Simulation summary

We ran r2SCAN on tetragonal RhRe in #123 and found that its theoretical E_gap is 0.00 eV. We ran PBE0@PBE on a two-dimensional crystal of InBiSe2Te (biaxial strain ε_∥ = +0.5%) and found that its theoretical E_gap is 2.11 eV. When trigonal SnSi5C6 in #156 (+1.6% strain applied along the [0001] axis) is calculated with PBE0@PBE, the theoretical E_gap is 2.23 eV. We ran PBE on tetragonal ZrCaO3 in #99 and found that its theoretical E_gap is 3.49 eV.